perovskite praseodymium orthochromite by r2SCAN+U shifted to the HSE06 gap -> index of refraction for a-polarized light (589 nm) 2.20, RI at 589 nm (along b) 2.18, n_c(589 nm) 2.21